First-principles data

magnesium monoxide, gallium dopant on a magnesium site paired with an oxygen-site vacancy (Ga_Mg–V_O), charge 0, spin 1/2, about C4v symmetry, nucleus: Mg with 6 O at 2.03 to 2.12 Å, 4.25 Å from the atom with the most spin, mean of 4 alike by DD-PBE0 on HSE06 geometries => ²⁵Mg quadrupolar coupling constant C_Q -4.17 MHz, N↑ − N↓ in the atom's Voronoi cell 0.004 electrons